C₉H₄N₂O₄Pb (P2₁/c)
functional: HSE06
calculated band gap: 4.05 eV

Ag₂BeBr₄ (I4̄2m)
functional: r²SCAN+rVV10
distance to the convex hull: 43 meV/atom
cohesive energy Ec: 3.00 eV atom⁻¹
crystal density: 4.62 g/cm³

Hf2Co2Pt2ZnAl (P-4m2)
functional: r2SCAN
number of 3d electrons per zinc atom in filled states: 10
occupied Zn 3d band center relative to the Fermi level: -7.38 eV
number of 3p electrons per aluminum atom in filled states: 2.6
occupied Al 3p band center relative to the Fermi level: -3.86 eV

C₂H₅CuINS (P31c)
functional: r²SCAN+rVV10
m*_DOS (electrons): 1.1 m_0
effective DOS Nc (T = 300 K): 2.9e+19 cm^-3
energy separation between the two lowest conduction bands: 0.53 eV
mh*: 1.9 m_0
DOS effective mass m*_DOS (holes): 3.9 m_0
effective valence band density of states (300 K): 1.9e+20 cm^-3